Simulation summary

| Crystal | Space group | Case | expt. | Method | Remark | Bulk modulus [GPa] |
|---|---|---|---|---|---|---|
| wurtzite ZnO | P63mc | - | bulk modulus 143.58 GPa (wurtzite, single crystal, 293 K, adiabatic, Hill average, ultrasonic pulse) | DFT-r2SCAN | - | 150 |
| Cu₂C₂N₂SeS | P3m1 | 1:1 superlattice | - | MACE-MPA-0 (machine-learned potential) | - | 46 |
| AuAgKFrTe₂ | P3m1 | 1:1 superlattice | - | DFT-PBEsol | - | 29 |
| ZrHfMg | P2₁/m | 2:2 superlattice | - | PET-MAD-S 1.6 (machine-learned potential) | - | 64 |
| GaAlAg₂O₄ | P-3m1 | 1:1 superlattice | - | MACE-MPA-0 (machine-learned potential) | - | 148 |
| Rh4Cu | I4/mmm | - | - | MACE-MPA-0 (machine-learned potential) | - | 221 |
| Sn₂Sb₂O₄ICl | Amm2 | - | - | DFT-PBEsol | doubtful: it relaxed to a cell whose proportions differ from the given one's by over 8% | 44 |
| lanthanum lutetium oxide (LaLuO₃) | P2/m | 1:1 superlattice | - | DFT-PBEsol | - | 133 |
| ZnMgO₂ | P3m1 | 3:3 superlattice | - | DFT-r2SCAN | - | 137 |
| AuPdVTa₅ | Pmm2 | 1:1 superlattice | - | PET-OMat-S (machine-learned potential) | - | 186 |
| Co₂Ir₄FeMn | Pmmm | 1:1 superlattice | - | r2SCAN+rVV10 | doubtful | 123 |
| IrFe₃Hf₄ | P4/mmm | - | - | DFT-PBEsol | - | 192 |
| Ti2Ru3Sb2 | R3m | - | - | MACE-MPA-0 (machine-learned potential) | - | 217 |
| Cu₂PtLa | R3m | - | - | PET-OMat-S (machine-learned potential) | - | 81 |
| BaEuZn4Si3Ge | Amm2 | 1 + 1 superlattice | - | MACE-MPA-0 (machine-learned potential) | - | 56 |
| Zn₂CuLaGe | Imm2 | - | - | PET-OMat-S (machine-learned potential) | - | 78 |
| NiPdFe₃Co | Pm | - | - | PET-OMat-S (machine-learned potential) | - | 142 |
| PbSnSb₂O₄ICl | Amm2 | 1:1 superlattice | - | MACE-MPA-0 (machine-learned potential) | - | 32 |
| Sr2Sb2O4BrCl | Pm | 1 + 1 superlattice | - | MACE-MPA-0 (machine-learned potential) | - | 35 |
| AgRhZr₄ | Cmmm | - | - | PET-OMAD-S (machine-learned potential) | - | 123 |
| PtNiGe₄ | P2₁2₁2 | 2:2 superlattice | - | SevenNet-0 (machine-learned potential) | doubtful: it relaxed to a cell whose proportions differ from the given one's by over 8% | 100 |
| InCuSeS | Pmm2 | 1:1 superlattice | - | DFT (LDA) | - | 75 |
| Pt3Rh3Mg4In2 | Pmma | 2 + 2 superlattice | - | DFT-PBEsol | - | 143 |
| CuZr₂AsP | P3m1 | 2:2 superlattice | - | PET-MAD-S 1.6 (machine-learned potential) | - | 136 |